DFT results

formula & system & functional & remark & ε(+4/+2) − E_VBM, a-InGaZnO4 [eV] \\
\hline
W_Ga + H near the interface of amorphous SiO2 on amorphous InGaZnO4 & 2.7 Å into the a-InGaZnO4 from interface 1 & r²SCAN & one site in one model; one charge is only metastable; the glass itself may hold the carrier; the passivant doesn't stay bonded at the defect; includes a wider rearrangement of the stack; an unsure charge correction; not checked against measurements & 2.26 \\